DFT results

| Crystal | Symmetry | Functional | Remark | Result |
|---|---|---|---|---|
| Ge2BiGaTe5 | P3m1 | rev-vdW-DF2 | - | formation energy -0.14 eV/atom |
| Pb4ZrGe5 | I-4, No. 82 | r²SCAN | - | calculated band gap 0.36 eV |
| KRbO | P4/nmm, No. 129 | PBE0@PBE | - | calculated band gap 3.72 eV |
| PbCsClBr2 | P4/mmm, No. 123 | GGA-PBEsol | doubtful: it includes the strain energy of another functional's geometry | formation energy -1.45 eV/atom |